First-principles data

At the r²SCAN with HSE06 band edges level, a film of AuBa on a-ZrO2 (remark: a learned potential made the glass; doubtful) shows a hole barrier of 4.36 eV.

At the r²SCAN with HSE06 band edges level, Sb3Zr on amorphous HfO2 (remark: a learned potential made the glass; doubtful) shows a hole barrier of 3.59 eV.